crystal	symmetry	case	functional	remark	result
quartz (SiO$_2$)	P3$_2$21, trigonal	B-Na pair ($\mathrm{B_{Si}}$–$\mathrm{Na_{i}}$), charge 0, C1 symmetry, atom: the defect's B, with 4 O as neighbours	r²SCAN	-	largest eigenvalue of the on-site force-constant matrix (all other atoms held fixed) 35.9 eV/Å²; self-force constant along the middle principal axis with the rest of the lattice frozen 27.5 eV/Å²; on-site IFC (softest axis, other atoms fixed) 22.3 eV/Å²
amorphous indium zinc oxide with an atomic In:Zn ratio of 1:5	-	O atom (bonded to 4 Zn; 2.95 Å from the defect) at an O vacancy holding one H (charge +1; as H on metal; the missing O was bonded to 1 In and 3 Zn; nearest metals Zn at 1.9 Å, Zn at 2.0 Å, In at 2.4 Å, Zn at 2.8 Å and Zn at 3.1 Å)	HSE06 on r2SCAN geometries	such values missed their lab check; a learned potential made the glass	C_Q (e²qQ/h) of ¹⁷O 2.06 MHz
hydroxylated (0001) surface of α-Al$_2$O$_3$ with a bridging OH density of 15.3 nm⁻²	-	reaction O-AlMe2* + H2O → O-AlMe(OH)* + CH4 (co-reactant's ligand exchange; following O-H* + AlMe3 → O-AlMe2* + CH4; the grafted Al is bonded to one O and one OH of the surface), 1.37 nm² cell	RPBE//r2SCAN+rVV10	not checked against measurements	E$_{ads}$ before reaction (negative = bound) -0.27 eV; reaction energy ΔE, separated reactants → separated products -1.53 eV; best-site reaction energy including product desorption, from separated reactants to separated products (best of the sites found) -1.72 eV; ΔE$_{rxn}$ from the separated reactants to the adsorbed products, prior to desorption -1.38 eV; desorption energy of the gaseous product -0.15 eV
HF$_2$⁻-induced splitting of the Si–Si linkage in Si(SiH$_3$)F$_2$-SiH$_3$ (a molecular model of silicon) in water with NH$_4$⁺ present	-	3 further explicit waters, etchant at 1 mol/L, its parts already together, associative path	PBE0-D3(BJ)/SMD//B3LYP-D4	this method missed its lab check; rough, as its top isn't a saddle; B3LYP-D4 and ωB97M-V disagree, so the saddle may be misplaced	Gibbs free energy barrier at 25 °C (largest rise from the reactants or any preceding minimum) 70.8 kJ/mol; log10 of the per-bond transition state theory rate in s⁻¹ at 25 °C with 1 M preformed etchant complex 0.4
Co(CH$_2$CHCH$_2$)(a) → Co(a) + CH$_2$CHCH$_2$(a) on the CoAl(110) surface terminated by both Al and Co	-	-	harmonic transition-state theory on rev-vdW-DF2	this method missed its lab check on barriers; the program warned about an electronic state; the saddle has no imaginary mode on a rigid slab	log10 of the forward rate constant in s⁻¹ at 200 °C 5.4; log10 of the forward rate constant in s⁻¹ at 300 °C 6.5; log10 of the forward rate constant in s⁻¹ at 400 °C 7.3; base-10 logarithm of the per-site reverse rate constant in s⁻¹ at 300 °C and unit coverages 6.5
F$_2$ on Si(100)-(2×1) with each dimer atom capped by a single H	-	coverage 0.85 per nm², reacted: split into 2 × F (on Si), 1 F-F bond opened	r2SCAN+rVV10	-	shortest adsorbate–surface F–Si distance 1.60 Å
gaseous Rh(iPr-amd)(CO)	-	name: carbonyl(N,N'-diisopropylacetamidinato)rhodium	ωB97X-D3(BJ)	-	ZPE correction 6.928 eV
reactant-side complex (gas-phase silylation, AlH(CH$_3$)$_2$ + Si$_2$Cl$_6$ → Al(SiCl$_3$)(CH$_3$)$_2$ + SiHCl$_3$)	-	singlet	ωB97M-V//ωB97X-D3(BJ)	not checked against measurements	enthalpy relative to the separated reactants at 298 K -28.2 kJ/mol
NH$_2$(ads) on bare β-phase Ga$_2$O$_3$(010)	-	coverage 0.73 per nm², intact	r2SCAN+rVV10	not checked against measurements; the gap nearly closes, so it's sensitive to the cell and method; the surface is metastable, as it has a lower form	adsorption energy, defined as E(adsorbate/surface) − E(surface) − E(free adsorbate) -3.02 eV
amorphous In-Ga-Zn oxide (In:Ga:Zn = 4:1:1)	-	O atom (bonded to 2 In and 1 Ga; 2.25 Å from the defect) at interstitial H (charge +1; as a hydroxyl; nearest metals In at 2.5 Å, In at 2.6 Å, In at 2.8 Å, Ga at 3.1 Å and In at 3.1 Å)	r²SCAN	not checked against measurements; a learned potential made the glass; without the cell's charged background, about 0.2 eV higher per unit of positive charge; with the core hole its sign may differ	initial-state oxygen 1s core-electron binding energy minus its mean value in the film without defects 0.01 eV; initial-state O 1s core-level binding energy shift relative to the same atom in the defect-free structure 0.19 eV
La-doped wurtzite Al$_{0.67}$Sc$_{0.33}$N with La on 16.7% of cation sites	-	(0001) film at +1% biaxial strain, one quasi-random Al24Sc16La8N48 cell	r2SCAN+rVV10	-	average Born effective charge of Al perpendicular to the c axis 2.69 e; average Born effective charge of Al along the c axis 2.71 e; average Born effective charge of Sc perpendicular to the c axis 3.06 e; average Born effective charge of Sc along the c axis 3.42 e; average Born effective charge of La perpendicular to the c axis 3.90 e; average Born effective charge of La along the c axis 3.87 e
a-In–Ga–Zn–O with cation ratio In:Ga:Zn = 1:3:2	-	O atom (bonded to 2 Ga and 1 Zn; 2.94 Å from the defect) at an O vacancy (charge 0; the missing O was bonded to 3 Ga; nearest metals Ga at 1.4 Å, Ga at 1.7 Å, Ga at 2.1 Å, Ga at 3.5 Å and Ga at 3.5 Å)	HSE06 on r2SCAN geometries	such values missed their lab check; a learned potential made the glass	C_Q (e²qQ/h) of ¹⁷O 5.22 MHz